Nb6C (P21/m)
functional: r2SCAN
energy of formation: -0.2 eV per atom

Ge3SiTe5 (P21/c)
functional: r²SCAN+rVV10
energy of formation: -0.1 eV per atom

cadmium(II) bromide (CdBr₂) (Pa3̄)
functional: r²SCAN+rVV10
energy of formation: -1.0 eV per atom
lab value: CdBr2 (R-3m): formation enthalpy -316.2 kJ/mol, or -1.092 eV/atom (298 K)

BCr₈ (Pmmm)
functional: r2SCAN
energy of formation: -0.1 eV per atom